| compound | case | theory | remark | result |
|---|---|---|---|---|
| clean Ru(0001) surface | full inhibitor layer of pinacolborane (bound by HBpin → BC6H12O2* + ½ H2), surface cell area 1.57 nm², 2.5 molecules nm⁻² | RPBE//r²SCAN+rVV10 | r2SCAN+rVV10 missed its lab check on layers' densities and losses | layer-averaged reaction energy per molecule 0.89 eV; reaction energy of putting back the most weakly held molecule 1.31 eV |
| clean W(110) surface | full inhibitor layer of pinacolborane (bound by HBpin → BC6H12O2* + ½ H2), surface cell area 1.48 nm², 2.7 molecules nm⁻² | r²SCAN+rVV10 | this method missed its lab check on layers' densities and losses; this form may be reached only by further steps | layer-averaged reaction energy per molecule -1.97 eV; reaction energy of putting back the most weakly held molecule -1.52 eV |
| clean Mo(110) surface | full inhibitor layer of diethyl disulfide (bound by Et2S2 → 2 C2H5S*), surface cell area 1.54 nm², 2.6 molecules nm⁻² | optB88-vdW//r²SCAN+rVV10 | r2SCAN+rVV10 missed its lab check on layers' densities and losses | layer-averaged reaction energy per molecule -4.98 eV; reaction energy of putting back the most weakly held molecule -4.29 eV |
| amorphous InGaZnO4 surface with an OH density of 6.9 nm⁻² | full inhibitor layer of aniline (bound by aniline + OH* → C6H6N* + H2O), surface cell area 1.16 nm², 4.3 molecules nm⁻² | optB88-vdW//r²SCAN+rVV10 | r2SCAN+rVV10 missed its lab check on layers' densities and losses; one patch of a glass that a learned potential made; sensitive to the site; the slab has a lower form | layer-averaged reaction energy per molecule -0.17 eV; reaction energy of putting back the most weakly held molecule 0.00 eV |
| amorphous Al2O3 with 7.2 OH per nm² | full inhibitor layer of phenol (bound by phenol + OH* → C6H5O* + H2O), 1.11 nm² cell, 3.6 molecules per nm² | HSE06-D3(BJ)//r²SCAN+rVV10 | r2SCAN+rVV10 missed its lab check on layers' densities and losses; one patch of a glass that a learned potential made; the slab has a lower form | layer-averaged reaction energy per molecule -0.52 eV; reaction energy of putting back the most weakly held molecule -0.42 eV |
| clean Cu(111) surface | full inhibitor layer of HCOOH (bound by HCOOH → CHO2* + ½ H2), surface cell area 1.48 nm², 6.7 molecules nm⁻² | rev-vdW-DF2//r²SCAN+rVV10 | r2SCAN+rVV10 missed its lab check on layers' densities and losses | layer-averaged reaction energy per molecule -0.49 eV; reaction energy of putting back the most weakly held molecule -0.44 eV |
| amorphous SiO2 with 4.1 OH per nm² | full inhibitor layer of isopropanol (bound by iPrOH → C3H7O* + H*, opening a bond of the surface), 1.45 nm² cell, 1.4 molecules per nm² | r²SCAN+rVV10 | this method missed its lab check on layers' densities and losses; one more molecule would fit; one patch of a glass that a learned potential made; sensitive to the site; the slab has a lower form; this layer may not form | layer-averaged reaction energy per molecule -1.32 eV |
| TiN (100), bare | full inhibitor layer of hexamethyldisilazane (bound by SiMe3(NHSiMe3) → Si2C6H18N* + ½ H2), surface cell area 1.78 nm², 1.7 molecules nm⁻² | rev-vdW-DF2//r²SCAN+rVV10 | r2SCAN+rVV10 missed its lab check on layers' densities and losses; its electronic state is in doubt | layer-averaged reaction energy per molecule -0.81 eV; reaction energy of putting back the most weakly held molecule -0.98 eV |